Simulation summary

Crystal, Symmetry, System, Functional, Remark, Result
interstitial H near the interface of SiO2 on Si(001), -, "2.7 Å into the amorphous SiO2 from interface 1, bonded to 1 O at charge +1, bonded to 1 Si at charge -1", HSE06, one site in one model; one charge is only metastable; its depth differs with its charge; this method missed its lab check, "Fermi energy relative to the Si VBM at which charge states +1 and 0 are equally stable 1.50 eV; separation of the Si conduction-band bottom from the +1/0 charge-state transition level, E_CBM − ε -0.37 eV; +1/0 trap level above the valence band edge of amorphous SiO₂ 5.14 eV; depth of the (+1/0) defect level below the conduction band edge of amorphous SiO₂ 2.33 eV"
product complex of the gas-phase protolysis RuCp2 + CH3SH → Ru(CH3S)Cp + CpH, -, S = 0, ωB97M-V//ωB97X-D3(BJ), not checked against measurements, "H_rel (298 K, separated reactants as zero) 83.5 kJ mol⁻¹"
reaction H2* → 2 H* on Ru(0001) precovered with 1.3 cymene per nm², -, "1.59 nm² cell, cymene: p-cymene", harmonic transition-state theory on RPBE//rev-vdW-DF2, any barrier to entering the layer is left out, "log10 γ (reaction probability per gas-phase collision with the surface, no blocking by the layer, 300 °C) -0.3"
β-Si₃N₄(101̄0) surface terminated with 4.5 NH₂ and 4.5 NH per nm², -, "band of the symmetric N-H stretch of hydrogen-bonded NH2 bonded to Si (2 modes per cell) at the reacting site before the step N-H* + SiMe3(NMe2) → N-SiMe3* + HNMe2, computational cell 1.3 nm² in area", PBEsol, "not checked against measurements; rough, from few k-points", IR intensity per cell summed over both in-plane directions 570 km/mol
rupture of the silicon–carbon bond of the low-k organosilicate model compound SiF₃-CH₃ by the F⁻ anion in an aqueous medium, -, "6 extra explicit H2O, [etchant] = 1 M, associative pathway", PBE0-D3(BJ)/SMD//B3LYP-D4, this method missed its lab check, Gibbs free energy barrier at 25 °C (largest rise from the reactants or any preceding minimum) 120.6 kJ mol⁻¹; per-bond log10 TST rate (rate in s⁻¹) for 1 M etchant at T = 25 °C -8.3
copper dialuminide, I4/mcm, "unsupported (100) film with a thickness of 1.1 nm, made, 11-layer slab, Al-terminated on both sides, outermost Al–Al interlayer spacing 1.09 Å before relaxation, ordered F adlayer on the top surface at 3.5 atoms/nm², transport along [001] at 300 K", RPBE on rescaled r2SCAN geometries, not checked against measurements; partly reconstructed from the ideal cut, ballistic conductance normalised to width 12.6 G₀/nm; specific ballistic conductance Gb/A 0.870 ×10¹⁵ S/m²; ratio of ballistic conductance per cross-sectional area to that of the bulk 0.771; σ/σ_bulk in the constant relaxation time approximation with τ = τ_bulk 0.615; ballistic conductance normalized to the clean-film value in the same crystallographic direction 0.870
In vacancy in the interface region of Al₂O₃ on In-terminated InP(001), -, "3.5 Å into the InP from interface 1, the upper cation-terminated (001) face of InP against Al2O3, at a site bonded to 4 P, Fermi level at the VBM of InP, against tetragonal In", HSE06, one site in one model; includes a wider rearrangement of the stack; a hybrid's energy for a metal is a doubtful reference; not checked against measurements, defect formation energy in charge state -1 3.98 eV
Mn_Pt in free-standing monolayer 1T-PtSe₂, -, -, rev-vdW-DF2, not checked against measurements, formation energy when neutral (from α-Mn and fcc Pt) -0.02 eV
"hydroxylated α-Al2O3(0001), with 5.1 terminal OH and 5.1 bridging OH per nm²", -, "C atom (in C6H8N, which has no bond to the surface; bonded to H and 2 C; one of 5 alike) of reacted aniline (turned into C6H8N (with H from the slab, with no bond to the surface)), coverage 0.73 per nm²", HSE06 ΔSCF on r2SCAN+rVV10 geometries, other products may be lower, binding energy Eb of the carbon 1s level with respect to the vacuum level of the surface without adsorbates (calibrated to one measured line) 291.36 eV
niobium mononitride, P6̄m2, "vacancy-mediated migration of Pd, N-site substitutional–vacancy pair, vacancy also on the N site", optB86b-vdW on r2SCAN geometries, the same calculation in r2SCAN missed its lab check; an upper bound, diffusion activation energy at constant vacancy concentration 2.36 eV
aqueous [Ni(HO₂)(H₂O)₅]²⁺ ion, -, "octahedral, quartet, ligand bound by 1 O, protonated at O; ligand, in any protonation state: peroxide", ωB97M-V/SMD//B3LYP-D4 with no outer waters, "a ligand is largely a radical, so the oxidation state is only formal", E_HOMO -11.223 eV; energy of the lowest unoccupied molecular orbital (which may be diffuse) -1.468 eV; solvation energy ΔE_solv in implicit solvent -947.4 kJ mol⁻¹; total dipole moment (COM origin) 9.61 D
bilayer of GaSe-type GaInS2 (S-Ga-In-S from the bottom) on SnSe2 sliding from AbC AccA to AbC BaaB stacking, -, "sites labeled bottom to top, uppercase for anions and lowercase for cations, strained to the same lattice parameter", r2SCAN+rVV10, not checked against measurements, "interlayer binding energy (in AbC AccA stacking) 15.19 meV/Å²; E_barrier for interlayer sliding out of AbC AccA stacking 15.62 meV per unit cell; sliding energy barrier per unit area out of AbC AccA stacking 1.277 meV/Å²; ΔEs per unit cell, starting from AbC BaaB stacking 13.26 meV per unit cell"